Calculated properties

HfSnS2 (#166)
functional: PET-OMat-S (machine-learned potential)
volume: 23.9 Å³ per atom

LaYO2 (#166), at 4.5 GPa
functional: r²SCAN
remark: without LO-TO splitting
maximum zone-center phonon frequency (no LO-TO splitting): 592 cm⁻¹